Computed values

With DFT (PBEsol), we obtain for C2HfSi (No. 156) an effective mass of electrons of 0.34 mₑ.

Calculations on the (110) surface of Li2ClF (P4/mmm) (7.1 Å film) with HSE06+D3(BJ) (remark: doubtful: the cells may differ in a second way, such as a distortion that only some of them made, so their differences needn't come from the stated change) yield a calculated energy gap of 7.48 eV.

Calculations on BeZn2S2Se (Imm2) with PBE0@PBE yield a calculated minimum direct energy gap of 4.429 eV.

With r²SCAN+D3(BJ)-ATM, we obtain for a freestanding sheet of MoReS4 (No. 6) (4-layer) a density of states within about 0.2 eV of the Fermi energy of 0.502 states/eV per atom.